DFT results

Crystal  Symmetry  Functional  Remark  Enthalpy of formation [eV atom⁻¹]
cubic NbAgCo$_4$  F$\bar{4}$3m, no. 216  HSE06  doubtful  0.00
orthorhombic ordered GaP$_{0.25}$As$_{0.25}$Sb$_{0.5}$  Amm2, no. 38  LDA  -  -0.19
tetragonal TiMoN  P4/nmm, no. 129  HSE06  -  -1.12
cubic LiZrIrNi  F$\bar{4}$3m, no. 216  RPA@r²SCAN  -  -0.41
trigonal BAl$_2$As$_3$  P3m1, no. 156  r2SCAN  -  -0.25
Sc3Al4Ge2  P-62m  LDA  -  -0.60
rhombohedral Zr$_2$CAs  R3m, no. 160  PBEsol  -  -1.02
tetragonal ordered Sn$_{0.8}$Ge$_{0.2}$S  I4, no. 79  WC  doubtful: it includes the strain energy of another functional's geometry  -0.49
trigonal Zr$_2$Se  P$\bar{3}$m1, no. 164  mBEEF  -  -0.87
monoclinic ordered Mg$_{0.5}$Hg$_{0.5}$SnAsP  C2, no. 5  r2SCAN  -  -0.22
CaPtAgGe2  I-4m2  HSE06  -  -0.53
tetragonal Ba$_2$SrSnO  P4/mmm, no. 123  LAK  -  -1.56
orthorhombic NbSi$_2$C$_3$  Imm2, no. 44  PET-OMat-S (machine-learned potential)  -  0.09
orthorhombic InBSb$_2$  C222, no. 21  LDA  doubtful: it includes the strain energy of another functional's geometry  0.55
K2MgPbTe4  I-42m  PBEsol  -  -0.65
tetragonal ZrTa  P4/nmm, no. 129  PET-OMAD-S (machine-learned potential)  -  0.06
Sc2BN3  C2/m  r²SCAN+D3(BJ)-ATM  -  -1.21
rhombohedral RbBiSeTe  R3m, no. 160  RPA@r²SCAN  -  -0.78
monoclinic ordered Cd$_{0.5}$Hg$_{0.25}$Zn$_{0.25}$Te  Cm, no. 8  r²SCAN+D4  doubtful: it includes the strain energy of another functional's geometry  -0.44
tetragonal Cu$_2$CdTiS$_4$  I$\bar{4}$2m, no. 121  LDA  doubtful: it includes the strain energy of another functional's geometry  -0.78
hexagonal Y$_2$InN  P6$_3$/mmc, no. 194  LAK  doubtful: it includes the strain energy of another functional's geometry  -1.14
rhombohedral SnCd$_4$Se$_2$Te$_3$  R3m, no. 160  PET-OMAD-S (machine-learned potential)  -  -0.34
orthorhombic MnFeIrSn  Pmmm, no. 47  MS-B86bl  -  -0.14
FrCdI3  Pm-3m  optPBE-vdW  -  -1.24
cubic MgScZnSn  F$\bar{4}$3m, no. 216  PBEsol  -  -0.27
monoclinic ordered Ga$_{0.4}$Al$_{0.6}$As  Cm, no. 8  r2SCAN  -  -0.56
tetragonal LuOBr  P4/nmm, no. 129  HSE06  doubtful: it includes the strain energy of another functional's geometry  -3.06
trigonal TiMoTaSe$_6$  P3m1, no. 156  PET-OMat-S (machine-learned potential)  doubtful: it includes the strain energy of another functional's geometry  -0.76
trigonal TiReSeTe$_3$  P3m1, no. 156  HSE06  doubtful: it includes the strain energy of another functional's geometry  -0.34
rhombohedral ordered PbS$_{0.6}$Se$_{0.4}$  R$\bar{3}$m, no. 166  r²SCAN+rVV10  -  -0.71
orthorhombic HfPt$_5$  Cmmm, no. 65  PBEsol  -  -0.74
tetragonal TiWRu$_6$  P4/mmm, no. 123  LDA  doubtful: it includes the strain energy of another functional's geometry  -0.11